Simulation summary

1. scandium zinc germanide ScZn<sub>4</sub>Ge<sub>2</sub> in Pnma, orthorhombic: r2SCAN D<sub>calc</sub> 6.27 g cm⁻³, crystal binding energy relative to isolated atoms 2.73 eV atom⁻¹, density of states at the Fermi energy 0.181 per eV per atom
2. scandium technetium oxide Sc<sub>2</sub>TcO<sub>5</sub> in P-1, triclinic: r2SCAN D<sub>calc</sub> 4.61 g cm⁻³, crystal binding energy relative to isolated atoms 6.47 eV atom⁻¹
3. AgGeSb<sub>2</sub> in Pm, monoclinic: r2SCAN+rVV10 D<sub>calc</sub> 6.86 g cm⁻³, formation energy with respect to competing phases 57 meV per atom, crystal binding energy relative to isolated atoms 3.15 eV atom⁻¹, density of states at the Fermi energy 0.16 per eV per atom
4. aluminum tantalum tungsten oxide AlTaWO<sub>7</sub> in C2/m, monoclinic: r2SCAN+rVV10 D<sub>calc</sub> 7.85 g cm⁻³, formation energy with respect to competing phases 15 meV per atom, crystal binding energy relative to isolated atoms 6.92 eV atom⁻¹
5. palladium scandium telluride PdScTe<sub>3</sub> in R-3m, rhombohedral: r2SCAN+rVV10 D<sub>calc</sub> 6.64 g cm⁻³, formation energy with respect to competing phases 34 meV per atom, crystal binding energy relative to isolated atoms 4.10 eV atom⁻¹, density of states at the Fermi energy 0.25 per eV per atom
6. VSiO3 in R-3: r2SCAN+U D<sub>calc</sub> 4.61 g cm⁻³, formation energy with respect to competing phases 110 meV per atom
7. nickel gallium antimonide Ni<sub>3</sub>Ga<sub>2</sub>Sb<sub>4</sub> in C2/m, monoclinic: r2SCAN+rVV10 D<sub>calc</sub> 7.96 g cm⁻³, formation energy with respect to competing phases 37 meV per atom, crystal binding energy relative to isolated atoms 3.80 eV atom⁻¹, density of states at the Fermi energy 0.35 per eV per atom
8. Cs<sub>2</sub>ZnMn<sub>2</sub>TeF<sub>6</sub> in C222<sub>1</sub>, orthorhombic: r2SCAN D<sub>calc</sub> 5.13 g cm⁻³, formation energy with respect to competing phases 116 meV per atom, crystal binding energy relative to isolated atoms 3.87 eV atom⁻¹
9. Rb<sub>2</sub>K<sub>4</sub>NaMg<sub>8</sub>Ga<sub>8</sub>NH<sub>2</sub>O<sub>2</sub>F<sub>48</sub> in P1, triclinic: r2SCAN D<sub>calc</sub> 3.19 g cm⁻³, crystal binding energy relative to isolated atoms 4.39 eV atom⁻¹
10. copper zirconium oxide Cu<sub>4</sub>ZrO<sub>4</sub> in P-1, triclinic: r2SCAN D<sub>calc</sub> 5.80 g cm⁻³, formation energy with respect to competing phases 59 meV per atom, crystal binding energy relative to isolated atoms 5.16 eV atom⁻¹
11. ZnAuF3 in Pbca: r2SCAN D<sub>calc</sub> 7.97 g cm⁻³, formation energy with respect to competing phases 57 meV per atom, crystal binding energy relative to isolated atoms 3.33 eV atom⁻¹
12. Y-Co-Ni compound Y<sub>2</sub>Co<sub>3</sub>Ni in R-3m, rhombohedral: r2SCAN D<sub>calc</sub> 7.38 g cm⁻³, formation energy with respect to competing phases 33 meV per atom, crystal binding energy relative to isolated atoms 4.69 eV atom⁻¹, density of states at the Fermi energy 0.30 per eV per atom
13. silver aluminum titanium oxide AgAlTi<sub>2</sub>O<sub>6</sub> in C2/m, monoclinic: r2SCAN D<sub>calc</sub> 4.97 g cm⁻³, crystal binding energy relative to isolated atoms 6.11 eV atom⁻¹
14. Mg<sub>2</sub>(SO<sub>4</sub>)S in C2/m, monoclinic: r2SCAN+rVV10 D<sub>calc</sub> 2.75 g cm⁻³, formation energy with respect to competing phases 125 meV per atom, crystal binding energy relative to isolated atoms 4.62 eV atom⁻¹
15. Ba6MgHf3RuOsO18 in Pm: r2SCAN D<sub>calc</sub> 7.83 g cm⁻³, crystal binding energy relative to isolated atoms 6.27 eV atom⁻¹
16. chromium hydride CrH<sub>2</sub> in I4/mmm, tetragonal: r2SCAN D<sub>calc</sub> 4.45 g cm⁻³, formation energy with respect to competing phases -4 meV per atom, crystal binding energy relative to isolated atoms 2.72 eV atom⁻¹, density of states at the Fermi energy 0.18 per eV per atom
17. Li<sub>2</sub>SrNiCuN<sub>2</sub> in I-4m2, tetragonal: PBEsol D<sub>calc</sub> 4.62 g cm⁻³, formation energy with respect to competing phases 14 meV per atom, density of states at the Fermi energy 0.28 per eV per atom
18. Sr<sub>2</sub>TiGeO<sub>6</sub> in I4<sub>1</sub>/amd, tetragonal: r2SCAN D<sub>calc</sub> 5.67 g cm⁻³, formation energy with respect to competing phases 19 meV per atom, crystal binding energy relative to isolated atoms 5.87 eV atom⁻¹
19. barium yttrium copper oxide BaYCuO<sub>3</sub> in Cmce, orthorhombic: r2SCAN D<sub>calc</sub> 5.61 g cm⁻³, formation energy with respect to competing phases 35 meV per atom, crystal binding energy relative to isolated atoms 5.77 eV atom⁻¹
20. Hf3Ni4Bi4 in I-42m: r2SCAN D<sub>calc</sub> 11.53 g cm⁻³, formation energy with respect to competing phases -2 meV per atom, crystal binding energy relative to isolated atoms 4.63 eV atom⁻¹
21. gallium nitride GaN in Pnma, orthorhombic, spin polarisation off: r2SCAN D<sub>calc</sub> 5.35 g cm⁻³, crystal binding energy relative to isolated atoms 4.30 eV atom⁻¹; vs lab value: GaN (P63mc): density 6.095 g/cm³, cohesive energy 204.7 kcal/mol (298 K)
22. Nb4Si in R-3c, no spin: r2SCAN D<sub>calc</sub> 7.86 g cm⁻³, crystal binding energy relative to isolated atoms 6.43 eV atom⁻¹, density of states at the Fermi energy 0.834 per eV per atom; vs lab value: Nb4Si (phase not stated): density 8.01 g/cm³ (pycnometric)
23. cobalt palladium zirconium oxide CoPdZrO<sub>6</sub> in Pc, monoclinic: r2SCAN+U D<sub>calc</sub> 6.43 g cm⁻³, formation energy with respect to competing phases 91 meV per atom, density of states at the Fermi energy 0.09 per eV per atom
24. magnesium indium silicide MgInSi in P-1, triclinic: r2SCAN D<sub>calc</sub> 4.21 g cm⁻³, formation energy with respect to competing phases 56 meV per atom
25. zirconium molybdenum oxide Zr<sub>2</sub>MoO<sub>7</sub> in P-1, triclinic: r2SCAN+rVV10 D<sub>calc</sub> 5.35 g cm⁻³, formation energy with respect to competing phases 43 meV per atom, crystal binding energy relative to isolated atoms 6.87 eV atom⁻¹
26. scandium titanium tantalum boride ScTiTa<sub>2</sub>B<sub>8</sub> in Pmmm, orthorhombic: r2SCAN D<sub>calc</sub> 8.25 g cm⁻³, formation energy with respect to competing phases 4 meV per atom, crystal binding energy relative to isolated atoms 7.13 eV atom⁻¹, density of states at the Fermi energy 0.19 per eV per atom
27. tin molybdenum telluride Sn<sub>2</sub>MoTe<sub>5</sub> in P312, trigonal: r2SCAN+rVV10 D<sub>calc</sub> 6.62 g cm⁻³, formation energy with respect to competing phases 24 meV per atom, crystal binding energy relative to isolated atoms 3.42 eV atom⁻¹, density of states at the Fermi energy 0.37 per eV per atom
28. manganese iron tin selenide MnFeSnSe<sub>3</sub> in Pm, monoclinic: r2SCAN+rVV10 D<sub>calc</sub> 5.60 g cm⁻³, formation energy with respect to competing phases 73 meV per atom, crystal binding energy relative to isolated atoms 3.85 eV atom⁻¹, density of states at the Fermi energy 0.31 per eV per atom
29. Ta2NO7 in P-1: r2SCAN+rVV10 D<sub>calc</sub> 6.52 g cm⁻³, formation energy with respect to competing phases 64 meV per atom
30. MgSc2WTe6 in P-1: r2SCAN+rVV10 D<sub>calc</sub> 6.32 g cm⁻³, formation energy with respect to competing phases 54 meV per atom, crystal binding energy relative to isolated atoms 4.27 eV atom⁻¹, density of states at the Fermi energy 0.16 per eV per atom
31. magnesium manganese aluminum boride MgMn<sub>4</sub>AlB<sub>4</sub> in Pmmm, orthorhombic: r2SCAN D<sub>calc</sub> 5.07 g cm⁻³, formation energy with respect to competing phases 76 meV per atom, crystal binding energy relative to isolated atoms 4.61 eV atom⁻¹, density of states at the Fermi energy 0.42 per eV per atom
32. nickel molybdenum nitride Ni<sub>3</sub>Mo<sub>2</sub>N<sub>4</sub> in P-1, triclinic: r2SCAN D<sub>calc</sub> 8.13 g cm⁻³, formation energy with respect to competing phases 62 meV per atom, crystal binding energy relative to isolated atoms 5.16 eV atom⁻¹, density of states at the Fermi energy 0.22 per eV per atom